trigonal Mo2SSeTe2 (P3m1, trigonal), neutral tellurium-site vacancy (site 4 of 4), 36-atom supercell, elemental reference states | MACE-MPA-0 (machine-learned potential) (remark: doubtful: it includes the strain energy of another functional's geometry) | formation energy E_f: 1.7 eV